We ran rev-vdW-DF2 on CH3C(N)NC(CH2)CH2 adsorbed on the Cu(111) surface and found that its shortest C–Cu bond length between adsorbate and surface is 2.08 Å, its shortest N–Cu bond length between adsorbate and surface is 1.92 Å, its maximum C–C bond distance in the adsorbate is 1.50 Å and its maximum C-N bond length within the adsorbate is 1.37 Å.